Crystal & Symmetry & System & Method & V/N [A^3/atom] \\
\hline
RuB & P-6m2 & -2% biaxial strain in the (10-10) plane & r2SCAN & 10 \\
orthorhombic Cd3S2Se & Immm & at 1.5 GPa & CHGNet 0.3.0 (machine-learned potential) & 21 \\